DFT results

We ran r²SCAN+D3(BJ) on C₈H₁₆N₂O₈S₂ [P1̄] (remark: doubtful: the cell isn't fully relaxed) and found that its hole mass (harmonic mean over directions) is 6.813 m_e.

When ZrPtS4 [P2/m] (+1% biaxial strain in the (100) plane) is calculated with r²SCAN+D3(BJ), the hole mass (harmonic mean over directions) is 0.667 m_e, the energy relative to the unstrained cell is 1.803 meV/atom and the mean in-plane stress, positive in tension is 1.455 GPa.

We ran TPSS on Ga₂Al₂NP₃ [Cm] ((100) biaxial strain, ε = +2%) and found that its hole mass (harmonic mean over directions) is 0.270 m_e.

When KAg₂PCl₆ [R3] ((0001) biaxial strain, ε = +2%) is calculated with r²SCAN (remark: doubtful), the hole mass (harmonic mean over directions) is 2.547 m_e.

When potassium cyanide (KCN) [R3m] (pressure: 10 GPa) is calculated with r²SCAN, the hole mass (harmonic mean over directions) is 3.084 m_e.

We ran r²SCAN on tetragonal strontium zirconate [I4/mcm] (pressure: 6 GPa) (remark: doubtful) and found that its hole mass (harmonic mean over directions) is 2.658 m_e.

When Sn2GeS6 [R-3] is calculated with r²SCAN+rVV10, the hole mass (harmonic mean over directions) is 1.464 m_e.

When MgCd₅S₆ [C222] is calculated with r²SCAN, the hole mass (harmonic mean over directions) is 0.425 m_e.

When RbAlS₂ [Immm] is calculated with LDA, the hole mass (harmonic mean over directions) is 1.015 m_e.

When WSSe [P6̄m2] ((0001) biaxial strain, ε = -0.5%) is calculated with r²SCAN+D3(BJ), the hole mass (harmonic mean over directions) is 0.731 m_e, the energy relative to the unstrained cell is 0.885 meV/atom and the mean in-plane stress, positive in tension is -1.409 GPa.

When C₃BrN [P2₁/m] (pressure: 4 GPa) is calculated with rev-vdW-DF2 (remark: doubtful), the hole mass (harmonic mean over directions) is 0.996 m_e.

We ran SCAN on Cu₄Al₂InBS₈ [C2] ((001) biaxial strain, ε = +1%) and found that its hole mass (harmonic mean over directions) is 0.918 m_e.

We ran LDA on Rb4F3Br [Pmmm] (remark: doubtful) and found that its hole mass (harmonic mean over directions) is 1.631 m_e.

When CsHgScF₆ [P312] is calculated with LDA (remark: doubtful), the hole mass (harmonic mean over directions) is 5.971 m_e.

When H5NCl2 [Imm2] (+3.6% shear strain between [010] and [001]) is calculated with HLE17 (remark: doubtful), the hole mass (harmonic mean over directions) is 5.312 m_e.

We ran rev-vdW-DF2 on Ga₂ScB₃N₆ [P6̄2m] (lattice fixed to that of Ga₂AlB₃N₆) (remark: doubtful) and found that its hole mass (harmonic mean over directions) is 0.990 m_e.

When HgI [I4/mmm] is calculated with rev-vdW-DF2, the hole mass (harmonic mean over directions) is 0.514 m_e.

We ran r²SCAN+D3(BJ) on ordered In₀.₁₂₅Ga₀.₈₇₅Se₀.₈₇₅S₀.₁₂₅ [P3m1] (pressure: 4.5 GPa) and found that its hole mass (harmonic mean over directions) is 0.280 m_e.

We ran GGA-PBEsol on TlGeSbBr₆ [P312] and found that its hole mass (harmonic mean over directions) is 0.477 m_e.

We ran GGA-PBEsol on Rb₂PdH₆ [Fm3̄m] (+1% equibiaxial strain in (001), other strain components zero) (remark: doubtful) and found that its hole mass (harmonic mean over directions) is 2.235 m_e.

When H₈NC₃Cl [P2₁/c] (under uniaxial strain of +2.4% in the [010] direction) is calculated with r²SCAN, the hole mass (harmonic mean over directions) is 3.249 m_e.

We ran r²SCAN+rVV10 on ordered Mg₀.₇₅Cd₀.₂₅O [Cmmm] (remark: doubtful) and found that its hole mass (harmonic mean over directions) is 1.017 m_e.

We ran GGA-PBEsol on AuAlSe₂ [R3̄m] and found that its hole mass (harmonic mean over directions) is 0.487 m_e, its shear modulus (Hill average) is 20.55 GPa, its Young's modulus (Hill average) is 55.97 GPa, its elastic constant C11 is 86.79 GPa and its elastic constant C12 is 30.99 GPa.

When KNbO3 [Amm2] (+4.5% shear strain between [001] and [100]) is calculated with r²SCAN (remark: doubtful), the hole mass (harmonic mean over directions) is 1.599 m_e.